First-principles data

Within RPBE ΔSCF on r2SCAN+rVV10 geometries, a surface Cu atom (bonded to 8 Cu, and to Cl and Hf of the adsorbate; 0.1 Å above the adsorbate-free surface's top heavy atom; one of 4 alike) beside intact adsorbed HfCl4 on pristine Cu(100) (θ = 0.99 nm⁻²) (remark: its lab check passed, but had no case like this) is found to have a core-level Cu 2p3/2 binding energy (from the Fermi level, calibrated to one measured line) of 932.50 eV and a core-level Cu 2p3/2 binding-energy shift (relative to the substrate's own line) of -0.31 eV.